Computed values

formula	space group	case	method	remark	result
Ga3In2PSb4	R3m	(11-20) face, 6.5 Å film	HSE06	-	calculated smallest direct gap 0.944 eV
Rh2SmSi2	Fmmm	-	LDA (VWN)	-	density of states N(E) averaged over approximately EF ± 0.4 eV 2.004 states/eV per atom; spin polarisation of the electronic states near the Fermi level 80.50 %
NbTeSe	Cm	-	vdW-DF3-opt2	doubtful: it includes the strain energy of another functional's geometry	formation energy -0.6 eV/atom
In3Ga3N2As4	Cm	neutral As vacancy (site 3 of 3), 36-atom cell	PBEsol	-	calculated energy gap between occupied and unoccupied states 0.000 eV
ZrV4Ru5	P4/mmm	(110) surface, 4.2 Å film	HSE06	-	calculated VBM–CBM gap 0.0 eV
SnTaHf2S8	P3m1	La-on-Hf substitution (site 2 of 2), 1 in 8	PET-OMAD-S (machine-learned potential)	doubtful: it includes the strain energy of another functional's geometry	substitutional energy 2.0 eV
Sn2S3Te	-	Bi substituting for Sn (next to 4 S and 2 Te) in a sheet, 1 in 12	MACE-MPA-0 (machine-learned potential)	-	substitutional energy 0.6 eV
BiLaO4	P2_1/c	Hf-on-Bi substitution, 1 in 4	r2SCAN	-	total magnetic moment per cell 1 μ_B; largest local spin magnetic moment μ_spin 0.180 μ_B
SnSb2Te4	R-3m	Co substituting for Sn, 1 in 4	r2SCAN+rVV10	-	substitutional energy 1.3 eV
AgBS2	-	(100) surface slab, about 13 Å thick (on the ordered crystal's own axes)	r2SCAN	-	IP 5.9 eV
BSe	Fmm2	sheet, 2 layers	rVV10	-	direction-averaged hole mass mh (harmonic mean) 4.548 m_0
W3NbS3Se5	Pm	N-on-S substitution (site 2 of 3), 1 in 6	HSE06	doubtful: it includes the strain energy of another functional's geometry	substitutional energy 1.9 eV